[DD-RSH-CAM] 2H-WSe₂ (P6₃/mmc), C at the Se position (C_Se): r_min(C–W), charge state q = 0 = 2.01 Å, Δr(C) from the lattice site, q = 0 = 0.81 Å, r_min(C–W), charge state q = -1 = 2.02 Å, Δr(C) from the lattice site, q = -1 = 0.70 Å